First-principles data

4H-Ge (P6₃/mmc), +2.25% (0001) biaxial strain, out-of-plane dimension fixed by DFT (PBE) (remark: without LO-TO splitting) -> top optical phonon 274 cm⁻¹ [experiment: unstrained Ge (diamond type, Fd-3m): highest zone-centre phonon = 301 cm⁻¹ (Raman scattering)]
TaVCN (Pmm2), [100] axis strained uniaxially by +1.5% by MACE-MPA-0 (machine-learned potential) -> energy relative to the unstrained cell 3.747 meV/atom, uniaxial stress, positive in tension 7.933 GPa
PrFe₄B₄ (P4₂/n) by DFT (PBE) -> volume 10.6 Å³ per atom
TaNbS₅ (I4mm) by DFT (PBEsol) -> energy of formation -0.51 eV per atom
Ti3NiSi4 (Pm), at 2.5 GPa by DFT (PBEsol) -> density of states at the Fermi level 0.489 states/eV per atom
Cd2STe (Pmmn) by DFT (PBEsol) -> density of states within about 0.2 eV of the Fermi level 0.199 states/eV per atom
RbLiTa2O6 (Pmm2), +1% uniaxial strain along [100] by optB88-vdW -> volume 12.9 Å³ per atom
Ta (Im3̄m), at 6 GPa by DFT (PBEsol) -> lattice constant a 3.253 Å, density 17.46 g/cm³, mean distance to the nearest neighbour 2.817 Å, shortest distance from Ta to its first shell of neighbours 2.817 Å, longest distance from Ta to its first shell of neighbours 2.817 Å, change in volume -2.749 % [experiment: Ta (Im-3m) at ambient pressure: density = 16600 kg/m³ (at STP); Ta (bcc, Im-3m) at ambient pressure: a = 3.3 Å (bulk)]
Cd₄SSeTe₂ (Pm), -1.2% (001) biaxial strain by optB88-vdW -> energy relative to the unstrained cell 1.651 meV/atom, mean in-plane stress, positive in tension -0.679 GPa
ordered In₀.₂₅Al₀.₇₅As (R3m), -1.6% (0001) biaxial strain by DFT (PBE) -> volume 24.4 Å³ per atom
MgZnW₂O₈ (P2), +1% (001) biaxial strain by DFT (PBE) -> volume 11.5 Å³ per atom
TaW₂N₃ (R32), +3% (0001) biaxial strain by MACE-MPA-0 (machine-learned potential) -> energy relative to the unstrained cell 39.44 meV/atom, mean in-plane stress, positive in tension 17.86 GPa
ordered GaAs₀.₇₅P₀.₂₅ (P4̄3m), constrained to the In₄As₃P lattice by DFT (PBE) (remark: doubtful; without LO-TO splitting) -> top optical phonon 219 cm⁻¹
CuFeI₄ (Cm) by r2SCAN+rVV10 -> net moment 0.81 μB per atom
NaNbO3 (R3c) by MACE-MPA-0 (machine-learned potential) -> shear modulus (Hill average) 40.28 GPa, Young's modulus (Hill average) 106.2 GPa, elastic constant C11 179.6 GPa, elastic constant C12 65.71 GPa, elastic constant C13 55.23 GPa, elastic constant C33 166.0 GPa
NbMoN₂ (P3̄m1), -2% (0001) biaxial strain by r2SCAN+rVV10 -> density of states within about 0.2 eV of the Fermi level 0.379 states/eV per atom, mean Fermi velocity 6.276 10⁵ m/s
LuCuNI (P3m1) by DFT (PBEsol) -> energy of formation -0.92 eV per atom
InTl₃C₃ (P6̄m2) by DFT (PBEsol) -> energy of formation 1.47 eV per atom
Cu₃TaAs₂I₂ (Cmm2) by DFT (PBEsol) -> lattice constant a 8.070 Å, lattice constant b 8.153 Å, lattice constant c 5.799 Å, density 6.747 g/cm³, mean distance to the nearest neighbour 2.448 Å
ordered Ga₂S₁.₅Te₁.₅ (C2/m), at 3 GPa by PBE+D3(BJ) -> volume 21.6 Å³ per atom
orthorhombic MgGeN₂ (Pna2₁) by PBE+D3 -> hole mass (harmonic mean over directions) 0.553 m_e
KCuH₃ (I4/mcm), +1.5% (001) biaxial strain by HSE06 hybrid DFT -> calculated band gap 0.00 eV
InGa3Se4 (P3m1) by HSE06@PBE -> calculated smallest direct gap 1.226 eV
Ir3Cu5 (Cmm2) by PET-OMat-S (machine-learned potential) -> lowest optical phonon at the zone centre (negative if imaginary) 59.54 cm⁻¹
GeSc₂Te₄ (R3m) by rVV10 -> density of states within about 0.2 eV of the Fermi level 0.211 states/eV per atom
LaPdGa2 (Cmmm), -3% uniaxial strain along [001] by PBE+rVV10L -> density of states within about 0.2 eV of the Fermi level 0.661 states/eV per atom
Pb₂SnSSe₂ (Immm), [100] axis strained uniaxially by -0.75% by PET-OMat-S (machine-learned potential) -> volume 28.3 Å³ per atom
Ba₃HfPb₂O₉ (P4/mmm) by r2SCAN meta-GGA -> volume 15.3 Å³ per atom
Zr2SbAs3S12 (Pm) by r2SCAN meta-GGA -> energy of formation -0.57 eV per atom
BaPbHf₂O₆ (Amm2) by SevenNet-0 (machine-learned potential) (remark: without LO-TO splitting) -> top optical phonon 760 cm⁻¹
TaNbAsP (Imm2) by DFT (PBE) -> volume 16.8 Å³ per atom
LaCrBC (P4₁) by DFT (PBE) -> volume 15.5 Å³ per atom